First-principles data

At the TASK level, an O vacancy near the interface of HfO2/SiO2 on Si(001) (model 2) (located 4.6 Å into the amorphous HfO<sub>2</sub> film from interface 3, the second SiO<sub>2</sub>/HfO<sub>2</sub> interface, bonded to 3 Hf atoms) (remark: one site in one model; one charge is only metastable; the glass itself may hold the carrier; not converged with the cell's size; a lower structure may be missing; the same calculation in HSE06 missed its lab check) shows a defect level (+2/+1) above E<sub>V</sub> of silicon of 1.73 eV.